transition-state theory on optB88-vdW//r2SCAN+rVV10 gives the reaction TiI4 → TiI3* + I* at a full inhibitor layer of butanethiol (bound by BuSH → C4H9S* + ½ H2; 5.6 per nm²) on TiN (100), bare (1.78 nm² cell, gas at 10 Pa) (remark: not checked against measurements; from a constrained structure, not a true saddle; its electronic state is in doubt; the final products' energy is unknown; the inhibitors move aside, over an unknown barrier; the reference layer relaxed to a lower form; with estimated vibrations) a log10 of the site-normalised net rate (s⁻¹) at 250 °C, parallel reactions not considered of -31.9, a log10 of the site-normalised net rate (s⁻¹) at 400 °C, parallel reactions not considered of -25.1 and a log10 of the site-normalised net rate (s⁻¹) at 550 °C, parallel reactions not considered of -20.8.
transition-state theory on r2SCAN+rVV10 predicts that the reaction HfCp2Me2 → Hf(C5H5)2Me* + Me* (HfCp2Me2 = bis(cyclopentadienyl)dimethylhafnium) at a full inhibitor layer of butanethiol (bound by BuSH → C4H9S* + ½ H2; 6.1 per nm²) on pristine W(110) (1.48 nm² cell, gas at 10 Pa) (remark: not checked against measurements; a surface atom is drawn up, over an unknown barrier; from a constrained structure, not a true saddle; the final products' energy is unknown; with estimated vibrations) has a log10 of the site-normalised net rate (s⁻¹) at 150 °C, parallel reactions not considered of -96.2, a log10 of the site-normalised net rate (s⁻¹) at 250 °C, parallel reactions not considered of -78.5 and a log10 of the site-normalised net rate (s⁻¹) at 350 °C, parallel reactions not considered of -66.5.
transition-state theory on r2SCAN+rVV10 predicts that the reaction O-H* + MoCl5 → O-MoCl4* + HCl at a full inhibitor layer of benzoic acid (bound by PhCOOH + OH* → C7H5O2* + H2O; 3.4 per nm²) on amorphous SiO2 with 4.1 OH per nm² (1.45 nm² cell, gas at 10 Pa) (remark: not checked against measurements; a higher saddle may lie on the way; one patch of a glass that a learned potential made; the slab has a lower form; with estimated vibrations) has a log10 of the site-normalised net rate (s⁻¹) at 250 °C, parallel reactions not considered of -23.3, a log10 of the site-normalised net rate (s⁻¹) at 400 °C, parallel reactions not considered of -18.2 and a log10 of the site-normalised net rate (s⁻¹) at 550 °C, parallel reactions not considered of -15.0.
transition-state theory on rev-vdW-DF2//r2SCAN+rVV10 predicts that the reaction Ru(EtCp)2 → C14H17Ru* + H* (by C-H scission; Ru(EtCp)2 = bis(ethylcyclopentadienyl)ruthenium) at a full inhibitor layer of butylphosphonic acid (bound by BuPO3H2 + OH* → PC4H10O3* + H2O; 3.8 per nm²) on native-oxide model for ruthenium consisting of a disordered RuO<sub>2</sub> layer on Ru(0001) with 3.8 OH per square nanometre (1.57 nm² cell, gas at 10 Pa) (remark: not checked against measurements; its electronic state is in doubt; one patch of a glass that a learned potential made; the product can fall back, so it assumes a further step that takes 1 s; with estimated vibrations) has a log10 of the site-normalised net rate (s⁻¹) at 150 °C, parallel reactions not considered of -37.8, a log10 of the site-normalised net rate (s⁻¹) at 250 °C, parallel reactions not considered of -33.4 and a log10 of the site-normalised net rate (s⁻¹) at 350 °C, parallel reactions not considered of -30.3.
transition-state theory on r2SCAN+rVV10 predicts that the reaction Ta(NtBu)(NMe2)3 → Ta(NtBu)(NMe2)2* + NMe2* (Ta(NtBu)(NMe2)3 = (tert-butylimido)tris(dimethylamido)tantalum) at a full inhibitor layer of (dimethylamino)trimethylsilane (bound by SiMe3(NMe2) → SiC5H14N* + ½ H2; 2.0 per nm²), less one molecule per cell, on pristine Mo(110) (1.54 nm² cell, gas at 10 Pa) (remark: not checked against measurements; the product can fall back, so it assumes a further step that takes 1 s; with estimated vibrations) has a log10 of the site-normalised net rate (s⁻¹) at 150 °C, parallel reactions not considered of -2.9, a log10 of the site-normalised net rate (s⁻¹) at 250 °C, parallel reactions not considered of -2.2 and a log10 of the site-normalised net rate (s⁻¹) at 350 °C, parallel reactions not considered of -1.8.
transition-state theory on ωB97M-V//r2SCAN+rVV10 predicts that the reaction MoO2(acac)2 → MoO2(acac)* + acac* (MoO2(acac)2 = bis(acetylacetonato)dioxomolybdenum) on hydroxylated m-ZrO<sub>2</sub>(-111) with 4.5 bridging OH/nm² (1.33 nm² cell, gas at 10 Pa) (remark: r2SCAN+rVV10 missed its lab check on sticking probabilities; a lower path may exist; includes a rearrangement of the surface; other bonds change too; the saddle may be that of another motion; with estimated vibrations) has a log10 of the site-normalised net rate (s⁻¹) at 150 °C, parallel reactions not considered of 3.2, a log10 of the site-normalised net rate (s⁻¹) at 250 °C, parallel reactions not considered of 4.1, a log10 of the site-normalised net rate (s⁻¹) at 350 °C, parallel reactions not considered of 4.1 and a log10 of the site-normalised net rate (s⁻¹) at 450 °C, parallel reactions not considered of 3.4.
transition-state theory on optB88-vdW//r2SCAN+rVV10 gives the reaction [C4H9S]* + AlH3(NMe3) → H* + [C4H9S]AlH2(NMe3) (AlH3(NMe3) = trihydrido(trimethylamine)aluminium) at a full inhibitor layer of butanethiol (bound by BuSH → C4H9S* + ½ H2; 6.1 per nm²), less one molecule per cell, on pristine Cu(111) (1.48 nm² cell, gas at 10 Pa) (remark: not checked against measurements; from a constrained structure, not a true saddle; the top may be a constrained point on the way into the layer; with estimated vibrations) a log10 of the site-normalised net rate (s⁻¹) at 150 °C, parallel reactions not considered of -1.9, a log10 of the site-normalised net rate (s⁻¹) at 250 °C, parallel reactions not considered of -0.6 and a log10 of the site-normalised net rate (s⁻¹) at 350 °C, parallel reactions not considered of 0.0.
transition-state theory on ωB97M-V//r2SCAN+rVV10 predicts that the reaction O-H* + MoO2Cl2 → O-MoO2Cl* + HCl at a full inhibitor layer of butanethiol (bound by BuSH + OH* → C4H9S* + H2O; 3.8 per nm²) on hydroxyl-covered (-111) face of monoclinic-phase HfO<sub>2</sub> with 2.3 singly coordinated and 2.3 bridging OH species per nm² (1.31 nm² cell, gas at 10 Pa) (remark: not checked against measurements; from a constrained structure, not a true saddle; the inhibitors move aside, over an unknown barrier; the products lie above the transition state; the separated products may be too high; with estimated vibrations) has a log10 of the site-normalised net rate (s⁻¹) at 250 °C, parallel reactions not considered of -7.2, a log10 of the site-normalised net rate (s⁻¹) at 400 °C, parallel reactions not considered of -5.2 and a log10 of the site-normalised net rate (s⁻¹) at 550 °C, parallel reactions not considered of -4.0.
transition-state theory on r2SCAN+rVV10 gives the reaction Ru(EtCp)2 → Ru(EtCp)* + EtCp* (Ru(EtCp)2 = bis(ethylcyclopentadienyl)ruthenium) on bare Ir(111) (1.02 nm² cell, gas at 10 Pa) (remark: this method missed its lab check on sticking probabilities; a higher saddle may lie on the way; crowded by its periodic images; the adsorbed molecule has a nearly broken bond) a log10 of the site-normalised net rate (s⁻¹) at 150 °C, parallel reactions not considered of 4.2, a log10 of the site-normalised net rate (s⁻¹) at 250 °C, parallel reactions not considered of 4.1, a log10 of the site-normalised net rate (s⁻¹) at 350 °C, parallel reactions not considered of 3.9 and a log10 of the site-normalised net rate (s⁻¹) at 450 °C, parallel reactions not considered of 3.7.
transition-state theory on optB88-vdW//r2SCAN+rVV10 predicts that the reaction HfCp(NMe2)3 → Hf(C5H5)(NMe2)2* + NMe2* (HfCp(NMe2)3 = (cyclopentadienyl)tris(dimethylamido)hafnium) at a full inhibitor layer of 1-octanethiol (bound by OctSH → C8H17S* + ½ H2; 5.7 per nm²), less one molecule per cell, on pristine Ru(0001) (1.57 nm² cell, gas at 10 Pa) (remark: not checked against measurements; from a constrained structure, not a true saddle; the final products' energy is unknown; the inhibitors move aside, over an unknown barrier; the reference layer relaxed to a lower form; with estimated vibrations) has a log10 of the site-normalised net rate (s⁻¹) at 150 °C, parallel reactions not considered of -67.1, a log10 of the site-normalised net rate (s⁻¹) at 250 °C, parallel reactions not considered of -55.6 and a log10 of the site-normalised net rate (s⁻¹) at 350 °C, parallel reactions not considered of -47.8.
transition-state theory on ωB97M-V//r2SCAN+rVV10 gives the reaction O-H* + Ru(dmbd)(CO)3 → O-Ru(CO)3(dmbd·H)* (Ru(dmbd)(CO)3 = tricarbonyl(2,3-dimethylbutadiene)ruthenium) on OH-terminated hexagonal La<sub>2</sub>O<sub>3</sub>(0001) at a coverage of 10.0 OH nm⁻² (1.20 nm² cell, gas at 10 Pa) (remark: r2SCAN+rVV10 missed its lab check on sticking probabilities; a lower path may exist; other bonds change too; the product can fall back, so it assumes a further step that takes 1 s; the slab has a lower form; the surface has many forms, and lower ones may exist; with estimated vibrations) a log10 of the site-normalised net rate (s⁻¹) at 150 °C, parallel reactions not considered of -25.5, a log10 of the site-normalised net rate (s⁻¹) at 250 °C, parallel reactions not considered of -23.8, a log10 of the site-normalised net rate (s⁻¹) at 350 °C, parallel reactions not considered of -22.7 and a log10 of the site-normalised net rate (s⁻¹) at 450 °C, parallel reactions not considered of -21.8.
transition-state theory on rev-vdW-DF2//r2SCAN+rVV10 gives the reaction RuCp2 → C10H9Ru* + H* (by C-H scission; RuCp2 = bis(cyclopentadienyl)ruthenium) on bare Co(0001) (0.84 nm² cell, gas at 10 Pa) (remark: this method missed its lab check on sticking probabilities; a higher saddle may lie on the way; assumes that the H is carried off; crowded by its periodic images; the adsorbed molecule has a nearly broken bond; with estimated vibrations) a log10 of the site-normalised net rate (s⁻¹) at 150 °C, parallel reactions not considered of 4.2, a log10 of the site-normalised net rate (s⁻¹) at 250 °C, parallel reactions not considered of 4.2, a log10 of the site-normalised net rate (s⁻¹) at 350 °C, parallel reactions not considered of 4.1 and a log10 of the site-normalised net rate (s⁻¹) at 450 °C, parallel reactions not considered of 4.1.
transition-state theory on rev-vdW-DF2//r2SCAN+rVV10 gives the reaction O-[C4H11Si]* + MoO2Cl2 → O-MoOCl2(O[C4H11Si])* at a full inhibitor layer of butylsilane (bound by SiH3(nBu) + H* → SiC4H11* + H2; 2.7 per nm²), less one molecule per cell, on a-Al<sub>2</sub>O<sub>3</sub> slab with 7.2 surface OH per nm² (1.11 nm² cell, gas at 10 Pa) (remark: not checked against measurements; an unconfirmed saddle; one patch of a glass that a learned potential made; the product can fall back, so it assumes a further step that takes 1 s; the slab has a lower form; the top may be a constrained point on the way into the layer; with estimated vibrations) a log10 of the site-normalised net rate (s⁻¹) at 250 °C, parallel reactions not considered of -6.0, a log10 of the site-normalised net rate (s⁻¹) at 400 °C, parallel reactions not considered of -7.9 and a log10 of the site-normalised net rate (s⁻¹) at 550 °C, parallel reactions not considered of -9.1.
transition-state theory on r2SCAN+rVV10 gives the reaction O-H* + Hf(NMe2)4 → O-Hf(NMe2)3* + HNMe2 (Hf(NMe2)4 = tetrakis(dimethylamido)hafnium) at a full inhibitor layer of (dimethylamino)trimethylsilane (bound by SiMe3(NMe2) + H* → SiC3H9* + C2H7N; 2.5 per nm²), less one molecule per cell, on amorphous Si<sub>2</sub>N<sub>2</sub>O substrate exposing 1.7 NH<sub>2</sub>, 3.4 OH and 3.4 NH sites per square nanometer (1.18 nm² cell, gas at 10 Pa) (remark: not checked against measurements; its edge-sharing tetrahedra may be unusually reactive; one patch of a glass that a learned potential made; the slab has a lower form; with estimated vibrations) a log10 of the site-normalised net rate (s⁻¹) at 150 °C, parallel reactions not considered of -3.2, a log10 of the site-normalised net rate (s⁻¹) at 250 °C, parallel reactions not considered of -3.9 and a log10 of the site-normalised net rate (s⁻¹) at 350 °C, parallel reactions not considered of -4.3.
transition-state theory on HSE06-D3(BJ)//r2SCAN+rVV10 gives the reaction N-H* + Hf(MeCp)2Me(OMe) → N-Hf(MeCp)2Me* + MeOH (Hf(MeCp)2Me(OMe) = methoxo(methyl)bis(methylcyclopentadienyl)hafnium) on a-Si<sub>3</sub>N<sub>4</sub> with 4.3 F/nm² and 4.3 NH/nm² (1.16 nm² cell, gas at 10 Pa) (remark: r2SCAN+rVV10 missed its lab check on sticking probabilities; its edge-sharing tetrahedra may be unusually reactive; one patch of a glass that a learned potential made; the slab has a lower form; with estimated vibrations) a log10 of the site-normalised net rate (s⁻¹) at 150 °C, parallel reactions not considered of -4.0, a log10 of the site-normalised net rate (s⁻¹) at 250 °C, parallel reactions not considered of -4.0, a log10 of the site-normalised net rate (s⁻¹) at 350 °C, parallel reactions not considered of -3.9 and a log10 of the site-normalised net rate (s⁻¹) at 450 °C, parallel reactions not considered of -3.9.
transition-state theory on HSE06-D3(BJ)//r2SCAN+rVV10 predicts that the reaction O-H* + Si(nPr)(OMe)3 → O-Si(nPr)(OMe)2* + MeOH (Si(nPr)(OMe)3 = trimethoxy(propyl)silane) on amorphous TiO2 with 4.1 OH per nm² (1.46 nm² cell, gas at 10 Pa) (remark: r2SCAN+rVV10 missed its lab check on sticking probabilities; one patch of a glass that a learned potential made; the saddle covers only part of the step; the saddle may be that of another motion) has a log10 of the site-normalised net rate (s⁻¹) at 150 °C, parallel reactions not considered of 4.2, a log10 of the site-normalised net rate (s⁻¹) at 250 °C, parallel reactions not considered of 3.5, a log10 of the site-normalised net rate (s⁻¹) at 350 °C, parallel reactions not considered of 2.4 and a log10 of the site-normalised net rate (s⁻¹) at 450 °C, parallel reactions not considered of 1.6.